r2SCAN+rVV10 run on OH adsorbed on β-Si3N4(0001) with 6.0 Cl and 6.0 NH per nm², coverage 0.67 per nm², intact (remark: at best metastable, as a reacted form is lower in r2SCAN+rVV10) finished: minimum O-Cl distance between adsorbate O and surface Cl = 2.46 angstrom, shortest hydrogen bond donated by surface N-H groups, H···O distance = 1.91 angstrom, largest Δd(O-H) on adsorption = -0.002 angstrom